At the PET-OMAD-S (machine-learned potential) level, LiCaRuGa3 (R3m) (+1.5% biaxial strain in the (0001) plane, other dimensions held) shows a min. optical phonon freq. at Γ (imag. as negative) of 101.9 cm^-1.